Simulation summary

r2SCAN on HSE06 geometries predicts that Be on Al's site next to Ti on Al's site in wurtzite AlN (P63mc) (charge +1, spin 1/2, about Cs symmetry, nucleus: Al with 4 N at 1.89 to 1.90 Å, 2.84 Å from the atom with the most spin) (remark: the isotropic part lacks core polarization) has a ²⁷Al Fermi contact coupling A$_{iso}$ of 7.34 MHz and an axial part b of the aluminum-27 hyperfine interaction (A∥ = A$_{iso}$ + 2b) of 0.39 MHz.